Computed values

## CH3N adsorbed on Ru(10-15)
RPBE//rev-vdW-DF2 results
remark: the same calculation in rev-vdW-DF2 missed its lab check
formation energy (against CH4(g), NH3(g) and H2(g)): 0.74 eV